DFT results

Q: What does PBEsol give for CeNi2In (Fm-3m) (on the lattice of CeAu2In)?
A: The D(E) averaged from about 0.2 eV below to about 0.2 eV above EF is 1.866 states/eV per atom, the Fermi-surface average of vF is 2.047 10⁵ m/s and the maximum local spin moment is 0.001 Bohr magnetons.

Q: What does PBEsol+D3(BJ) give for Ge2H2Cl4 (P2_1/c) (remark: doubtful)?
A: The conduction-band effective mass is 2.13 m_e.

Task: estimate the PBEsol result for Ru4Rh2NiAl7 (C2/m) (at 6 GPa).
Answer: average volume per atom 13 Å^3/atom

Q: What does r2SCAN give for InPd6Te (P4/mmm)?
A: The a is 4.017 Å, the lattice parameter c is 8.081 Å, the crystallographic density Dx is 11.22 g cm⁻³, the avg. NN distance rNN is 2.836 Å, the d_min(Pd–first shell) is 2.834 Å and the longest Pd bond length in the first coordination shell is 2.864 Å.